According to HSE06 on r2SCAN geometries, an O atom (bonded to 1 In, 1 Ga and 1 Zn; 3.21 Å from the defect) at interstitial H (charge +1; as a hydroxyl; nearest metals Ga at 2.4 Å, In at 2.7 Å, Ga at 2.8 Å, Zn at 2.9 Å and In at 3.5 Å) in low-density amorphous structure of InGaZnO<sub>4</sub> at 5.53 grams per cubic centimetre (remark: such values missed their lab check; a learned potential made the glass) has an electric quadrupole coupling constant C_Q of the O-17 nucleus of 4.68 MHz.